Computed values

- Ca4Mg (I4/m), (100) surface, 9.6 Å film: r²SCAN density of states within about 0.2 eV of the Fermi level 1.123 states/eV per atom
- Pd3AuBi6Sb2 (#148): SevenNet-0 (machine-learned potential) elastic constant C44 8.14 GPa, Poisson's ratio (Hill average) 0.446, longitudinal speed of sound in a polycrystal 2.731 km/s, transverse speed of sound in a polycrystal 0.853 km/s, elastic Debye temperature 97.05 K
- Sr2Pd4ZnP3 (#115): HSE06 density of states within about 0.4 eV of the Fermi level 0.346 states/eV per atom
- Ag4Ga4Se7S (#1): HSE06 mean electron effective mass 0.13 m_e
- HfZr4C5 (I4/mmm), neutral C interstitial, 50-atom cell: PBEsol density of states within about 0.4 eV of the Fermi level 0.174 states/eV per atom
- In3Se4, Pb_{In} center (6-fold site) in a sheet, 1 out of 12: LDA work function 5.24 eV
- Zr3GeO (#63): r²SCAN formation energy -1.63 eV/atom
- CuAuLi8 (I41/a): HSE06 (remark: doubtful: it includes the strain energy of another functional's geometry) formation energy -0.14 eV/atom